Formula & Symmetry & Case & Functional & Remark & Result & experimental value \\
\hline
HfTi2C & #65 & (100) slab, t_film = 9.2 Å & r²SCAN & - & workfunction 4.06 eV & - \\
Ag12In6Sn & R-3 & neutral In vacancy, 38-atom cell, from the pure elements & HSE06 & doubtful: it includes the strain energy of another functional's geometry & E_f 0.12 eV & - \\
C15 NbCo2 & - & Zr replacing Co, 25% Zr-doped & HSE12s & - & density of states N(E) averaged over approximately EF ± 0.4 eV 0.567 states/eV per atom & - \\
rocksalt SrO & #225 & - & HSE06 & - & calculated energy gap 4.77 eV & band gap 5.9 eV (rock-salt) \\
Y5Rh2Ag & Fmmm & Cu substituting for Ag, 1 in 4 & r²SCAN & - & energy of substitution 0.50 eV & - \\
K2NiF4-type Sr2VO4 & - & - & PBEsol & - & E_form -2.87 eV atom⁻¹ & - \\
Y6C2PS3 & #12 & (010) slab, t_film = 5.6 Å & r²SCAN+SOC & - & workfunction 2.62 eV & - \\
Ruddlesden-Popper Ba2ZrO4 & - & Bi replacing Ba, 1 in every 10 substituted & HSE06 & - & calculated width of the largest electronic gap close to EF 2.135 eV; calculated occupied-unoccupied gap 1.571 eV; total magnetization of the cell 1 μB; maximum site-projected spin moment 0.169 μB & - \\